First-principles data

At the r2SCAN+SOC level, the (11-20) surface of Ga4AlP3As2 (R3m) (5.9 Å film) (remark: doubtful: it includes the strain energy of another functional's geometry) shows a surface energy of 0.9 J/m².
At the r2SCAN+D4 level, the (010) surface of MgHg4Te5 (R3m) (6.9 Å film) (remark: doubtful: it includes the strain energy of another functional's geometry) shows a surface energy of 0.3 J/m².
According to DFT-LDA, the (101) surface of Cr2Co (I4/mmm) (9.4 Å film) (remark: doubtful: it includes the strain energy of another functional's geometry) has a surface energy of 3.7 J/m².
According to BLYP, trigonal BaIrSbO6(11-20) surface (P312) (8.0 Å film) (remark: doubtful: it includes the strain energy of another functional's geometry) has a surface energy of 0.6 J/m².
According to HISS, monoclinic Mg2Si3O8(1 1 0) surface (C2/m) (9.4 Å film) (remark: doubtful: it includes the strain energy of another functional's geometry) has a surface energy of 1.4 J/m².
At the HSE level, hexagonal Sc6PtSe2(10-10) surface (P-62m) (6.5 Å film) (remark: doubtful: it includes the strain energy of another functional's geometry) shows a surface energy of 0.7 J/m².
At the HISS level, tetragonal CoPd4Al5(1 1 0) surface (P4/mmm) (4.2 Å film) (remark: doubtful: it includes the strain energy of another functional's geometry) shows a surface energy of 1.4 J/m².
According to r²SCAN, tetragonal TaCoNi2(1 0 0) surface (I-4m2) (3.6 Å film) has a surface energy of 2.9 J/m².
At the MACE-MPA-0 (machine-learned potential) level, trigonal W2C(11-20) surface (P-31m) (10.4 Å film) shows a surface energy of 3.8 J/m².
At the HSE level, the (100) surface of InSn3 (I4/mmm) (4.7 Å film) (remark: doubtful: it includes the strain energy of another functional's geometry) shows a surface energy of 0.3 J/m².
At the r²SCAN level, the (110) surface of Rh2AgSi (P4/mmm) (6.1 Å film) shows a surface energy of 1.7 J/m².
According to SCAN+rVV10, monoclinic Mg3S2Se(0 1 0) surface (Cc) (18.3 Å film) has a surface energy of 0.7 J/m².
According to r²SCAN, tetragonal TaNb2Ge2(1 0 0) surface (P4/mbm) (10.2 Å film) has a surface energy of 2.2 J/m².
According to HSE, the (11-20) surface of MgZn4S3Te2 (R3m) (4.0 Å film) has a surface energy of 0.2 J/m².
According to GGA-PBEsol, tetragonal HfPd5Cu2(1 0 0) surface (I4/mmm) (4.0 Å film) has a surface energy of 2.0 J/m².
According to HSE, tetragonal TaAsO5(1 0 0) surface (P4/n) (6.6 Å film) has a surface energy of 1.0 J/m².
At the DFT-LDA level, hexagonal VAu3(0001) surface (P6_3/mmc) (9.2 Å film) (remark: not the ground state; doubtful: it includes the strain energy of another functional's geometry) shows a surface energy of 1.7 J/m².
According to MACE-MPA-0 (machine-learned potential), the (001) surface of Mg2SiO4 (Fddd) (13.5 Å film) has a surface energy of 1.1 J/m².
According to GGA-PBEsol, orthorhombic BaCaCdPAs(1 0 0) surface (Cmc2_1) (8.7 Å film) has a surface energy of 0.9 J/m².
At the MACE-MPA-0 (machine-learned potential) level, orthorhombic Ce2Si7(1 1 0) surface (Cmmm) (22.8 Å film) shows a surface energy of 1.0 J/m².
According to PET-OMAD-S (machine-learned potential), tetragonal YRh2Ga2(1 0 0) surface (P4/nmm) (4.2 Å film) has a surface energy of 1.3 J/m².
According to GGA-PBEsol, orthorhombic Ba2SnBi2(1 0 0) surface (Cmc2_1) (7.0 Å film) has a surface energy of 0.6 J/m².
According to GGA-PBEsol, rhombohedral La2FeSnO6(11-20) surface (R-3) (11.6 Å film) (remark: not the ground state) has a surface energy of 0.6 J/m².
According to GGA-PBEsol, hexagonal KVSe2(11-20) surface (P6_3/mmc) (5.2 Å film) (remark: doubtful: the cells may differ in a second way, such as a distortion that only some of them made, so their differences needn't come from the stated change) has a surface energy of 0.5 J/m².
According to PET-MAD-S 1.6 (machine-learned potential), the (100) surface of LaAg2Al2 (P4/nmm) (11.0 Å film) has a surface energy of 1.2 J/m².
At the HSE level, monoclinic CoCu3(0 1 0) surface (C2/m) (4.9 Å film) (remark: doubtful: it includes the strain energy of another functional's geometry) shows a surface energy of 1.5 J/m².
At the r2SCAN+D4 level, monoclinic Ba2AuN2(0 1 0) surface (C2/c) (8.5 Å film) shows a surface energy of 0.6 J/m².
At the GGA-PBEsol level, monoclinic Cd4HgSeTe4(0 1 0) surface (Cm) (4.5 Å film) shows a surface energy of 0.2 J/m².
At the GGA-PBEsol level, monoclinic LaYS3(0 0 1) surface (P2_1/m) (15.6 Å film) shows a surface energy of 0.7 J/m².
According to HSE, orthorhombic SrGa2Al(1 1 0) surface (Pnma) (9.1 Å film) (remark: doubtful: it includes the strain energy of another functional's geometry) has a surface energy of 0.9 J/m².
According to BEEF-vdW, rhombohedral Pt3Zn2(0001) surface (R-3m) (10.6 Å film) (remark: doubtful: it includes the strain energy of another functional's geometry) has a surface energy of 1.0 J/m².
According to r2SCAN+rVV10, the (10-11) surface of NiCu (R-3m) (8.5 Å film) (remark: doubtful: it includes the strain energy of another functional's geometry) has a surface energy of 2.3 J/m².